| formula | symmetry | system | functional | remark | result |
|---|---|---|---|---|---|
| ZrSSe | - | ultrathin sheet, two layers, parallel, S over Zr | HSEsol | doubtful | electron affinity 5.31 eV |
| MoTe2 | - | sheet | HSEsol | - | IP 5.29 eV |
| GaTe (gallium monotelluride) | - | ultrathin sheet, two layers, turned 180°, Te over Ga | r²SCAN | - | electron affinity 4.02 eV |
| cubic lanthanum titanium trioxide | Pm-3m | - | PBEsol | - | N(E) within ~0.4 eV of E_F 0.434 states/eV per atom |